Compound, Symmetry, Case, Theory, Remark, log₁₀ D (D in m²/s) at 100 °C, log₁₀ D (D in m²/s) at 400 °C, log₁₀ D (D in m²/s) at 800 °C, "Diffusion Ea (local Arrhenius slope, 400 °C) [eV]", log10 of the diffusion pre-exponential factor D0 (m²/s) at 400 °C
Ti2N, P42/mnm, "Cl migration by the interstitial mechanism, at rest Cl takes a site of N and pushes that atom out, in the slowest direction, within the (001) plane", r²SCAN + harmonic transition-state theory, "not checked against measurements; the lowest interstitial has a host atom off its site, which may take a high barrier to reach; in the undisturbed crystal it would dissolve less, bind to vacancies more strongly and perhaps move faster; one saddle of the network is mostly a move of host atoms, with an assumed prefactor; reaching this path from the most stable site may cost more", -44.2, -27.7, -20.0, 2.76, -7.1